Q: What does r2SCAN meta-GGA give for HfNb4Be2P (space group I4/mcm)?
A: The theoretical density is 8.19 g/cm3, the energy above the lowest-energy combination of other phases is 82 meV/atom, the cohesive energy (E_coh) is 5.82 eV/atom and the density of states at the Fermi level is 0.65 per eV per atom.

Task: estimate the r²SCAN+rVV10 result for Rb2YBiS4 (space group P2/c).
Answer: theoretical density 4.48 g/cm3, energy above the lowest-energy combination of other phases -1 meV/atom and cohesive energy (E_coh) 4.17 eV/atom